DFT results

Within r2SCAN+rVV10, an electron trapped by its own lattice distortion in BiInS3 (Pnma) (remark: no self-trapped carrier was found) is found to have a trapping energy of 0.00 eV.
Within r2SCAN, a self-trapped hole in Be2GeSiAs4 (I-4) (remark: no self-trapped carrier was found) is found to have a trapping energy of 0.00 eV.